Computed values

Q: What does DFT (r2SCAN) give for LiMnPO4 [Pnma]?
A: The ρ_calc is 3.48 g/cm3, the decomposition energy (negative if stable) is -14 meV atom⁻¹ and the cohesive energy per atom is 5.23 eV per atom.
When it is measured, the density is 3.34 g/cm³ (lithiophilite).